Calculated properties

compound  case  theory  V–O bond length to the ligand's alcohol group [Å]  shortest V–O(carboxyl) bond length [Å]  greatest interatomic distance between vanadium and a carboxyl oxygen bonded to it [Å]  V–O bond length for the oxo ligand [Å]  d(V–OH) [Å]  d(V–OH2) [Å]
aqueous species VO(C6H5O7)(OH)(H2O)⁻  distorted octahedral, singlet, ligand bound by 1 alcohol O and 2 carboxyl O, protonated at carboxyl O; ligand, in any protonation state: citrate  B3LYP-D4/C-PCM with no outer waters  1.799  1.982  2.287  1.583  1.814  2.108